DFT results

Calculations on a Ti_Al center in Al2Se3 (space group Cc, monoclinic) (site 4a at 0 0.07 0) with r2SCAN with HSE06 band edges yield an emission bandwidth at 300 K for electron capture by a center of charge +1 of 0.30 eV.
With HSE06, we obtain for N migration by the interstitial mechanism in ZrSiO4 (space group I41/amd) (zircon-type, charge -3) a ΔEm for 3D migration of 1.68 eV.